First-principles data

According to r2SCAN, the (121) surface of magnesium cadmium hafnium nitride (MgCdHf₂N₄) [P2/c] has a surface energy of 1.17 J/m2. At the r2SCAN level, the (021) surface of yttrium platinum sulfide (Y₄PtS₂) [Cmcm] shows a surface energy of 1.01 J/m2. According to r2SCAN, the (110) surface of Sr₄Zn₂TaSbO₁₀F₂ [Cm] has a surface energy of 1.03 J/m2. At the r2SCAN level, the (01-15) surface of hafnium vanadium carbide (HfV₂C₂) [R-3m] shows a surface energy of 2.03 J/m2. At the r2SCAN level, the (100) surface of Ti2TaO5N [I41md] shows a surface energy of 0.85 J/m2. According to r2SCAN, the (21-30) surface of HfTaMn4 [P-6m2] has a surface energy of 2.43 J/m2. According to r²SCAN+U+rVV10, the (001) surface of iron oxide (Fe₁₀O₁₁) [C2] has a surface energy of 0.32 J/m2. At the r2SCAN level, the (10-10) surface of Y-Zr-Re compound YZrRe₄ [P6₃mc] shows a surface energy of 2.48 J/m2. At the r2SCAN level, the (100) surface of Na₁₆Si₇O₂₀(O₂)₂ [P1] shows a surface energy of 0.42 J/m2. According to r2SCAN, the (101) surface of Ge5Te2S8 [I-4] (remark: may be polar) has a surface energy of 0.49 J/m2. At the r2SCAN level, the (051) surface of Ni3GaGe2Si3 [Imm2] (no spin) shows a surface energy of 1.12 J/m2. At the r²SCAN+rVV10 level, the (111) surface of Be₂AlSbTe₂ [Pmmm] shows a surface energy of 0.23 J/m2. At the r²SCAN+rVV10 level, the (100) surface of CoTe3 [P21/c] (no spin) shows a surface energy of 0.48 J/m2. At the r²SCAN+rVV10 level, the (001) surface of AcHfPS2 [Pnma] shows a surface energy of 0.88 J/m2. At the r2SCAN level, the (110) surface of Zr-Ni-Rh compound Zr₂Ni₆Rh [C2/m] shows a surface energy of 2.36 J/m2. According to r²SCAN+rVV10, the (10-14) surface of cadmium telluride (CdTe₃) [P-3m1] (remark: perhaps lowered by a distortion) has a surface energy of 0.18 J/m2. According to r2SCAN, the (0001) surface of Ti₃SnC₂ MAX phase [P6₃/mmc] has a surface energy of 1.80 J/m2. At the r²SCAN+rVV10 level, the (20-1) surface of rubidium cerium gadolinium sulfide (Rb₅Ce₂GdS₈) [C2/m] shows a surface energy of 0.42 J/m2. According to r2SCAN, the (111) surface of platinum zinc gallium silicide (Pt₄ZnGa₄Si₃) [P-43m] has a surface energy of 1.00 J/m2. According to r2SCAN, the (20-1) surface of Sc₇Hf₁₂ZrMo₄N₂₄ [C2] has a surface energy of 2.14 J/m2. According to r2SCAN, the (0001) surface of CsB₄CN₃ [P6₃/mmc] (remark: may be polar) has a surface energy of 0.56 J/m2. According to r²SCAN+rVV10, the (10-11) surface of SiB₆CP₆ [R3m] (remark: may be polar) has a surface energy of 2.62 J/m2. According to r2SCAN, the (100) surface of Sr₃Y₂Mo₃O₆N₆ [Ia-3] (remark: may be polar) has a surface energy of 1.53 J/m2. According to r2SCAN, the (201) surface of SnGeSiO6 [P42nm] has a surface energy of 1.01 J/m2.